Simulation summary

compound & case & method & distance from central Zn to ligand C [angstrom] & d(Zn–O) [angstrom] & angle subtended at Zn by two C atoms [°] & min ∠C-Zn-O [°] & largest carbon–zinc–oxygen bond angle [°] \\
\hline
gaseous ZnEt2(OH2) & name: aquadiethylzinc & ωB97X-D3(BJ) & 1.973 & 2.371 & 165 & 97 & 98 \\